Calculated properties

[G0W0@ωB97X-D3(BJ)//ωB97X-D3(BJ)] gaseous SnCl3(acac), name: (acetylacetonato)trichlorotin (remark: not checked against measurements): binding energy of the occupied level numbered 26 from the HOMO, degenerate sets counted once = 24.6 eV, binding energy of the occupied level numbered 27 from the HOMO, degenerate sets counted once = 25.2 eV, binding energy of the occupied level numbered 28 from the HOMO, degenerate sets counted once = 25.7 eV, binding energy of the occupied level numbered 29 from the HOMO, degenerate sets counted once = 32.7 eV